First-principles data

(010)-oriented ordered Zr₀.₅Ti₀.₅Si surface (space group No. 26), 10.4 Å thick film
functional: DFT (LDA)
remark: doubtful: it includes the strain energy of another functional's geometry
surface energy σ: 2.65 J/m2